Calculated properties

amorphous SiO2 (1.4 free OH nm⁻²), one impact of a neutral 25 eV Ne atom, 0 K slab, normal-incidence trajectory whose line lies 0.34 Å from O 0.6 Å under the top and 1.46 Å from Si 1.2 Å under the top; r²SCAN molecular dynamics (remark: the total energy wasn't well conserved; one trajectory, not a mean; a learned potential made the glass); kinetic energy of the atoms that stay (at the run's end, after 388 fs): 6.26 eV; gain in potential energy (at the run's end, after 388 fs): 8.35 eV; energy carried off by the damping that stands for the surrounding solid (at the run's end, after 388 fs): 9.86 eV
GaN(0001) surface with 75% of the surface Ga sites terminated by OH and 25% by H2O, band of the Ga-O stretch of OH2 bonded to Ga (mixed with the torsion of OH bonded to Ga; 4 modes per cell), 1.0 nm² supercell; rev-vdW-DF2 (remark: the slab has an unscreened polarization field); harmonic wavenumber (intensity-weighted mean): 466 cm-1
AlH(hfac) adsorbed on Al/Cu-terminated η2-CuAl(001) (axes b < c < a), hfac: hexafluoroacetylacetonate; rev-vdW-DF2 (remark: this method missed its lab check; some starts fell apart, so it may be short-lived); formation energy (against Al(s), H2O(g), CH4(g), HF(g) and H2(g)): 5.68 eV
V_Si near the interface of HfO2-capped SiO2 on Si(110), 0.6 Å into the Si from interface 4, the lower (110) face of Si against SiO2, at a site bonded to 1 O + 3 Si; DFT-r2SCAN (remark: one site in one model; one charge is only metastable; the defect moves or rebonds away from this site; includes a wider rearrangement of the stack; the same calculation in HSE06 missed its lab check); transition level above valence band of Si (0/-1): 1.41 eV
monoclinic ZrO2 (P21/c), Ge on Zr's site next to Nb on Zr's site, charge -1, atom: Nb with 7 O at 1.92 to 2.30 Å, part of the defect; PBEsol ΔSCF on r²SCAN geometries (remark: such values missed their lab check, which had only other elements; less sure, as charge may have moved towards the hole); core-level Nb 3d binding-energy shift (relative to Nb on Zr's site at charge +1): -0.81 eV
amorphous InGaZnO4 of low density (5.53 g/cm³), O atom (neighbours Ga at 1.81 Å (which has 4 O), Ga at 1.86 Å (3 O), In at 2.14 Å (6 O); 3.06 Å from the defect) at an O vacancy (charge 0; the missing O was bonded to 1 Ga and 2 Zn; nearest metals Ga at 1.4 Å, Zn at 1.8 Å, Ga at 2.9 Å, Zn at 3.1 Å and Ga at 3.8 Å), 1 eV broadening, energy scale calibrated to ZnO's measured peak; LAK with a full core hole on r²SCAN geometries (remark: such values missed their lab check; a learned potential made the glass); onset of the O K-edge absorption (where the cross-section reaches 0.25 Mb): 532.35 eV; centroid of the O K-edge absorption (over 528 to 548 eV): 538.93 eV; peak energy of the O K-edge absorption (1st of 3 peaks): 533.6 eV; peak energy of the O K-edge absorption (2nd of 3 peaks): 538.3 eV; peak energy of the O K-edge absorption (3rd of 3 peaks): 545.2 eV
reaction Ir(C2H4)2(acac)* → Ir(CH3C(O)CC(CH3)O)(C2H4)2* + H* on Ir(211) precovered with 2.2 Si per nm², 1.82 nm² cell, acac: acetylacetonate; rev-vdW-DF2 (remark: this method missed its lab check on clean surfaces' barriers; an adsorbed state may be short-lived); activation barrier from the adsorbed reactant: 0.61 eV
clean (010) face of orthorhombic NiSi (Pnma, shortest axis b), C atom (bonded to 2 C and 2 Co) of intact adsorbed dicobalt hexacarbonyl tert-butylacetylene, θ = 0.44 nm⁻²; PBEsol ΔSCF on r²SCAN+rVV10 geometries (remark: not checked against measurements; the thin slab distorts; the surface is metastable, as it has a lower form; partly dissociated, with a bond stretched by over 18%; a bond of the surface opens); core-level C 1s binding-energy shift (relative to C bonded to 2 C and 2 Co in gaseous CCTBA, after adding the adsorbate-free surface's work function): -2.11 eV
decomposition of adsorbed Hf(NH3)Br to adsorbed HfBr and adsorbed NH3 on Hf/N-terminated HfN(100); RPBE//rev-vdW-DF2 (remark: this method puts whole depositions too far uphill); reaction energy (each species adsorbed separately): 0.26 eV
Nb4N3 (I4/mmm), Cl migration by the interstitial mechanism, on the way Cl takes a site of N and pushes that atom out, in the slowest direction, within the (001) plane; RPBE + harmonic transition-state theory on rescaled r²SCAN geometries and vibrations (remark: not checked against measurements; the small cell strains the saddle, raising its energy; a lower path may have been missed; most of the impurity would be trapped at vacancies, so a measured diffusivity would be lower); log10 of the diffusivity in m²/s (100 °C): -55.5; log10 of the diffusivity in m²/s (400 °C): -33.4; log10 of the diffusivity in m²/s (800 °C): -23.1; activation energy of diffusion (Arrhenius slope at 400 °C): 3.68 eV; log10 of the diffusion prefactor D0 in m²/s (400 °C): -5.8
4H-SiC, B_C–Al_Si, 4H, q = +4, point group C3v; PBEsol at r²SCAN's lattice; mean distance from B to 4 C neighbours (for the defect's B): 1.756 Å
GB diffusion of Mg in fcc Cu, Σ9 (221)[1-10] symmetric tilt boundary; DFT-r2SCAN (remark: this method missed its lab check); activation energy including any defect formation (along [1-10]): 0.86 eV; activation energy including any defect formation (along [11-4]): 1.35 eV
2H-MoS2 (P6_3/mmc, #194), Sr_Mo; DD-RSH-CAM (remark: a lower state may be missing; the carriers may be the host's own); transition level below conduction band (-1/-2): 0.49 eV
C (Fd-3m, #227), Mo_C, 0 charge state, spin-1, nearly tetrahedral (Td); DFT-HSE06; net spin on all the C atoms: 0.53 electrons; net spin on all the Mo atoms: 1.47 electrons
Mo substituting for Ni at the Σ3 (111)[1-10] symmetric tilt grain boundary in CsCl-type NiAl, one solute atom per 0.57 nm²; RPBE (remark: not checked against measurements); segregation energy from a substitutional site in bulk NiAl (negative if bound) (most stable site): -0.24 eV
non-crystalline In-Ga oxide of metal composition In:Ga = 1:5, O atom (bonded to 3 Ga; 2.76 Å from the defect) at an O vacancy (charge 0; the missing O was bonded to 4 Ga; nearest metals Ga at 1.5 Å, Ga at 2.0 Å, Ga at 2.3 Å, Ga at 2.4 Å and Ga at 3.3 Å); LAK on r²SCAN geometries (remark: such values missed their lab check; a learned potential made the glass; the sign means little, as η is near 1); quadrupole coupling C_Q of ¹⁷O: 4.21 MHz
HfZrO4 (Pc), La on Zr's site next to Y on Hf's site, an ordered alloy, in its lowest form at each charge; DFT-HSE06 (remark: the pair may not be bound; not checked against measurements); change in formation energy at a hydrostatic volume change of -1.5% (charge -2, Fermi level at the valence band top): 453 meV; change in formation energy at a hydrostatic volume change of +1.5% (charge -2, Fermi level at the valence band top): -429 meV; change in formation energy at -2% biaxial strain in the (001) plane (charge -2, Fermi level at the valence band top): 772 meV; change in formation energy at +2% biaxial strain in the (001) plane (charge -2, Fermi level at the valence band top): -709 meV; change in formation energy at -1% strain under uniaxial stress along [100] (charge -2, Fermi level at the valence band top): 64 meV; change in formation energy at +1% strain under uniaxial stress along [100] (charge -2, Fermi level at the valence band top): -61 meV
the reaction Rh(acac)(CO)2* → Rh(CH3C(O)CHC(CH2)O)(CO)2* + H* on Rh(111) precovered with 11.4 Al per nm², 1.57 nm² cell, acac: acetylacetonate; harmonic transition-state theory on rev-vdW-DF2 (remark: this method missed its lab check on clean surfaces' barriers; the surface itself rearranges; a bond is so stretched that an adsorbate may be little more than its pieces; it may split as it lands; the layer has a lower arrangement that the search missed; the search may have missed a lower arrangement of the layer; may be too fast, as any rise to the separated fragments isn't counted; further bonds break past the saddle); log10 of the forward rate constant in s⁻¹ (200 °C): 0.9; log10 of the forward rate constant in s⁻¹ (300 °C): 3.1; log10 of the forward rate constant in s⁻¹ (400 °C): 4.6
SiH2CH3 adsorbed on Si-terminated IrSi(011) (axes b < a < c) precovered with 2.5 CH2CHCH2 per nm², 1.57 nm² surface supercell; optB88-vdW//rev-vdW-DF2 (remark: the same calculation in rev-vdW-DF2 missed its lab check on clean surfaces); formation energy (against CH4(g), SiH4(g) and H2(g)): -1.33 eV; change in adsorption energy from the clean surface (positive if weaker): -0.13 eV
product complex of the gas-phase abstraction Rh(EtCp)(chd) + F → Rh(cyclo[CH2CHCHCHCHCH])(EtCp) + HF, doublet; chd: 1,3-cyclohexadiene; ωB97X-D3(BJ); entropy at 298 K and 1 bar relative to the separated reactants: -103.9 J/(mol K); total Hirshfeld charge on the first reactant's atoms: 0.23 e; net spin population on the first reactant's atoms: 1.00
short-circuited Mo(110)/Hf0.5Zr0.5O2(001)/Mo(110) capacitor with a polar Pca2_1 film, 8 cation planes thick, ordered alloy, bcc Mo strained to fit the film, abrupt single-domain model, polarization counted from cubic fluorite, with Sr in place of all the outermost cations and 1 O removed for each outermost cation at its top interface, polarized toward the top interface; HSE06 band edges on the r²SCAN+rVV10 line-up (remark: this method missed its lab check; the film became distorted at an interface); electron barrier (interface that the polarization points away from): 2.36 eV; electron barrier (interface that the polarization points toward): 2.97 eV; hole barrier (interface that the polarization points away from): 3.44 eV; hole barrier (interface that the polarization points toward): 2.82 eV
gas-phase DEA reaction WF5(NiPr2) + e⁻ → WF4(NiPr2) + F⁻; B2GP-PLYP-D3(BJ)//ωB97X-D3(BJ) (remark: not checked against measurements); thermochemical threshold energy at 0 K: 1.14 eV
In_1 on Ag(100); r²SCAN+rVV10 (remark: this method missed its lab check on barriers); hopping diffusion barrier in the easiest direction: 0.338 eV; barrier for exchange with a surface atom: 0.598 eV
Ga_i in amorphous ZrO2, total cell charge +1, mean over cells of the lowest-energy site; DFT-r2SCAN (remark: a learned potential made the glass); Bader charge of Ga: 0.88 e; net spin moment: 0.0 μB
the reaction NiCl2* → NiCl* + Cl* on Ni-terminated δ-Ni2Si(100) (axes b < a < c) precovered with 9.6 O per nm², 1.05 nm² cell; optB88-vdW//rev-vdW-DF2 (remark: the same calculation in rev-vdW-DF2 missed its lab check on clean surfaces' barriers; the layer has a lower arrangement that the search missed; the barrier may be too high, as the path starts above the reactants' lowest state; the surface itself rearranges; the layer rearranges into a higher form than its reference, and a lower one may exist; may include a further rebuilding of the surface; the saddle is mainly another motion than the bond's breaking); energy of the transition state relative to the gas-phase reactant: -2.88 eV; energy of the transition state less that on the clean surface, both relative to the gas: 0.67 eV
reaction Pt(CH3)2(cod)(g) + 10 NH3(g) → Pt(s) + 10 HCN(g) + 19 H2(g), cod: 1,5-cyclooctadiene; ωB97M(2) with measured sublimation enthalpies (remark: the same calculation in ωB97M-V missed its lab check); reaction enthalpy at 298 K: 17.78 eV
Mn replacing Al at the Σ = 11 (113)[1-10] symmetrical tilt grain boundary in Cu3Au-type Al3Sc, with 1.81 solute atoms per square nanometre; r²SCAN + Landauer transport (remark: this method missed its lab check on pure metals' clean boundaries; the functionals differ widely on the added resistance; what a magnetic solute adds depends strongly on the functional; may not be converged); specific resistance added to the clean boundary's: -0.18 fΩ m²; specific resistance: 1.56 fΩ m²; mean electron reflection probability: 47.1 %; Landauer conductance per area: 0.3025 ×10¹⁵ S/m²
cubic Sc2O3 (Ia-3), N on O's site next to interstitial H, in its lowest form at each charge; DFT-HSE06 (remark: the pair may not be bound; not checked against measurements); relaxation volume (charge -2, Fermi level at the valence band top): 7.6 Å³; relaxation volume (charge -2, Fermi level at the conduction band bottom): 5.0 Å³; slope of the formation energy with tensile biaxial strain in the (001) plane (charge -2, Fermi level at the valence band top, minimum over orientations): -101 meV/%; slope of the formation energy with tensile biaxial strain in the (001) plane (charge -2, Fermi level at the valence band top, maximum over orientations): -96 meV/%; slope of the formation energy with tensile strain under uniaxial stress along [110] (charge -2, Fermi level at the valence band top, minimum over orientations): -55 meV/%; slope of the formation energy with tensile strain under uniaxial stress along [110] (charge -2, Fermi level at the valence band top, maximum over orientations): -18 meV/%
elementary step SiIOCH3* → SiOCH3* + I* on the Si-terminated (210) surface of HfSi (cell with b < c < a); optB88-vdW//rev-vdW-DF2 (remark: the same calculation in rev-vdW-DF2 missed its lab check); activation barrier from the adsorbed reactant: 0.06 eV
adsorbed 6-atom Au cluster on hydroxylated monoclinic-phase HfO2(-111) carrying 2.3 terminal and 2.3 bridging OH per nm², putative global minimum, unreacted with the surface; DFT-PBEsol (remark: the same calculation in r2SCAN+rVV10 missed its lab check; rests on an intact structure that is metastable against reacting with the surface); binding energy per atom against isolated adatoms (positive if bound): 1.58 eV; energy to detach one atom as an isolated adatom: 2.18 eV; energy per atom relative to the bulk metal: 1.13 eV; binding energy per atom against free atoms (positive if bound): 2.60 eV; energy to split into adsorbed clusters of 4 and 2 atoms: 0.50 eV; energy to split into adsorbed clusters of 3 and 3 atoms: 2.41 eV
Ge–Ge bond scission in the Ge model cluster GeH2(GeH3)–GeH3 by F⁻(aq), 2 more waters included explicitly, 1 mol dm⁻³ etchant, proceeds directly with no adduct; ωB97M-V/C-PCM//B3LYP-D4 (remark: this method missed its lab check; no saddle was found, so a constrained structure stands in for it; in ωB97M-V/SMD it lies below a neighboring minimum, so is no barrier from that side); Gibbs energy of the first transition state relative to the separated reactants (Ge-F forms and Ge-Ge breaks, 25 °C): 118.3 kJ/mol
fourth transition state in the aqueous cleavage of the Si-O bond of Si(C(CH3)3)(OH)2-OSiH3 (a cluster model of a low-k film or a silane's monolayer) by H3PO4, 3 further explicit waters, etchant at 1 mol/L, associative path; at this point: Si-O breaks; ωB97M-V/SMD//B3LYP-D4; Si-O Wiberg bond order (bond to the leaving group): 0.22; intrinsic atomic orbital charge on the central Si: 1.77 e; intrinsic atomic orbital charge on the leaving O: -0.85 e